DFT results

6H-SiC (space group P63mc), +3.6% shear strain between [11-20] and [1-100]
functional: TM
directionally averaged hole effective mass (harmonic mean): 0.666 m_e
E(ε) − E(0): 7.915 meV per atom
τ: 6.873 GPa
lab value: SiC (6H, P63mc): hole mass = 1 m_e (p-type, Hall measurements)

TaVW6 (space group Cmmm)
functional: TM
remark: doubtful: it includes the strain energy of another functional's geometry
formation energy: -0.08 eV/atom